* PdRuSi₂ (P4mm, No. 99): HSE formation energy -0.60 eV/atom
* WGe₂ (P6₂22, No. 180): GGA-PBEsol formation energy 0.06 eV/atom
* Re₃MoS₄Te₄ (R3m, No. 160): r²SCAN formation energy -0.51 eV/atom
* Cu₂GeAs₂ (I4̄2d, No. 122): GGA-PBEsol formation energy 0.15 eV/atom
* La2FeCuGe2 (P-6m2): GGA-PBEsol formation energy -0.52 eV/atom
* Ti4Ag3AuZn8 (I4/mmm): MACE-MPA-0 (machine-learned potential) formation energy -0.09 eV/atom
* ScPt₅ (P6/mmm, No. 191): GGA-PBEsol formation energy -0.47 eV/atom
* HfTiMo₂O₁₀ (P1̄, No. 2): r²SCAN formation energy -2.64 eV/atom
* Ni7Co (R-3m): AM05 (remark: doubtful: it includes the strain energy of another functional's geometry) formation energy 0.11 eV/atom
* Ti₃AlN₂ (P6₃/mmc, No. 194): r²SCAN formation energy -1.52 eV/atom
* CsTlAg₂Br₄ (I222, No. 23): r²SCAN formation energy -1.04 eV/atom
* InSn₂ (I4/mmm, No. 139): r²SCAN formation energy 0.16 eV/atom
* Sr2CdO2I2 (C2/m): r2SCAN-L (remark: doubtful: it includes the strain energy of another functional's geometry) formation energy -2.11 eV/atom
* Sr₂ReCdO₆ (Fm3̄m, No. 225): r²SCAN formation energy -2.26 eV/atom
* GaBP₂ (P4̄m2, No. 115): RPA@r2SCAN formation energy -0.29 eV/atom
* Rb₂TeO₄ (I4/mmm, No. 139): SevenNet-0 (machine-learned potential) formation energy -1.37 eV/atom